Compound	Symmetry	Case	Method	Shortest oxygen-niobium distance [Å]	Distance from O to the nearest ideal C lattice site (vacant) [Å]	Shortest O–V_Nb distance [Å]
NbC	Fm-3m	O trapped at a vacancy of Nb, O next to 5 Nb, host C displaced off the lattice sites	r²SCAN	2.22	0.17	2.4